{"compound": "monoclinic zirconia", "system": "Ti dopant on a Zr site, charge -1, spin 1/2, about C1 symmetry, nucleus: Ti with 7 O at 2.03 to 2.34 Å, part of the defect and with the most spin", "method": "HSE06 hybrid DFT", "net spin on the atom (in its Voronoi cell) [electrons]": 0.903, "net s spin on the atom (in its PAW sphere) [electrons]": 0.005, "net p spin on the atom (in its PAW sphere) [electrons]": 0.006, "net d spin on the atom (in its PAW sphere) [electrons]": 0.871}
{"compound": "3C-silicon carbide", "space_group": "F-43m", "system": "B dopant on a C site neighboring a B dopant on a C site, 3C polytype, charge -1, spin 1/2, about C2v symmetry, nucleus: Si with 3 C at 1.89 to 1.91 Å and 1 B at 1.96 Å, 1.96 Å from the atom with the most spin, mean of 2 alike", "method": "DD-PBE0 on HSE06 geometries", "net spin on the atom (in its Voronoi cell) [electrons]": 0.063}
{"compound": "m-hafnium oxide", "system": "Ba dopant on a Hf site neighboring a W dopant on a Hf site, charge -1, spin 1/2, about C1 symmetry, nucleus: Hf with 7 O at 2.06 to 2.23 Å, 3.85 Å from the atom with the most spin", "method": "DD-PBE0 on HSE06 geometries", "net spin on the atom (in its Voronoi cell) [electrons]": 0.008}
{"compound": "silicon-I", "system": "Au on a lattice site neighboring Te on a lattice site, charge +1, spin 1, about C3v symmetry, nucleus: Si with 4 Si at 2.35 to 2.36 Å, 7.71 Å from the atom with the most spin, mean of 6 alike", "method": "DD-PBE0 on HSE06 geometries", "remark": "the ground state is unsure", "net spin on the atom (in its Voronoi cell) [electrons]": 0.015}
{"compound": "α-quartz SiO2", "space_group": "P3221", "system": "Al on Si's site next to interstitial Li, charge -1, spin 1/2, about C1 symmetry, nucleus: Al with 4 O at 1.70 to 1.76 Å and 1 Li at 2.56 Å, part of the defect, 5.06 Å from the atom with the most spin", "method": "HSE06 hybrid DFT", "remark": "this charge is never the stable one", "net spin on the atom (in its Voronoi cell) [electrons]": 0.000}
{"compound": "ordered Hf0.5Zr0.5O2", "space_group": "Pc", "system": "W dopant on a Hf site neighboring a Hf vacancy, polar orthorhombic phase, Hf and Zr in alternate (001) planes, charge -3, spin 1/2, about C1 symmetry, nucleus: W with 7 O at 1.82 to 2.32 Å, part of the defect and with the most spin", "method": "r2SCAN on HSE06 geometries", "net spin on the atom (in its Voronoi cell) [electrons]": 0.718}